First-principles data

## V2MoNi in P4/mmm, no. 123, pressurized to 6 GPa
HSE12s results
N(E) within ~0.2 eV of EF: 0.853 states/eV per atom
mean Fermi speed: 3.257 10⁵ m/s

## Ba2MgRhO6 in Fm-3m, no. 225
r2SCAN results
remark: not the ground state
N(E) within ~0.2 eV of EF: 0.153 states/eV per atom
spin polarization P close to the Fermi level: -74.99 %
highest spin moment of any atom: 1.402 Bohr magnetons

## NaBi2 in Fd-3m
PBEsol results
remark: doubtful: the k-mesh, or the interpolation on it, may be too coarse
N(E) within ~0.2 eV of EF: 0.308 states/eV per atom

## TiTa5Al2 in P-4m2, no. 115
vdW-DF2 results
N(E) within ~0.2 eV of EF: 1.510 states/eV per atom

## Hf5Mo4 in P-3m1, no. 164
r2SCAN results
N(E) within ~0.2 eV of EF: 1.020 states/eV per atom
Voigt–Reuss–Hill shear modulus: 53.04 GPa
Hill-averaged Young's modulus: 142.2 GPa
stiffness matrix element C11: 219.0 GPa
stiffness matrix element C12: 112.4 GPa
stiffness matrix element C13: 107.7 GPa

## TaRu3 in I4/mmm, no. 139
WC results
N(E) within ~0.2 eV of EF: 1.044 states/eV per atom
mean Fermi speed: 4.342 10⁵ m/s

## Sc6SiC in P2/m, no. 10
PBEsol results
remark: doubtful: the average over energy may be far from the value at the Fermi level itself, and can even change the other way
N(E) within ~0.2 eV of EF: 1.227 states/eV per atom

## YCoAlGa in Cmc2_1, no. 36
WC results
N(E) within ~0.2 eV of EF: 0.773 states/eV per atom